First-principles data

## monoclinic ordered Sn0.6Si0.35Ge0.05 (space group #6)
GGA-PBEsol results
energy relative to the composition-weighted average of Sn3Ge2 and Sn3Si2 in their Cm forms: 2.837 meV/atom